DFT results

compound; system; method; remark; saddle-point energy relative to the isolated reactants [eV]; activation barrier relative to the adsorbed state [eV]
amorphous SiO2 with 4.1 OH per nm²; "reaction Ru(dmbd)(CO)3 → Ru(dmbd)(CO)2* + CO (Ru(dmbd)(CO)3 = tricarbonyl(2,3-dimethylbutadiene)ruthenium) at a full inhibitor layer of trimethoxy(propyl)silane (bound by Si(nPr)(OMe)3 + H* → SiC5H13O2* + CH4O; 2.8 per nm²), 1.45 nm² cell"; rev-vdW-DF2//r²SCAN+rVV10; "not checked against measurements; from a constrained structure, not a true saddle; one patch of a glass that a learned potential made; the slab has a lower form"; 4.59; 5.14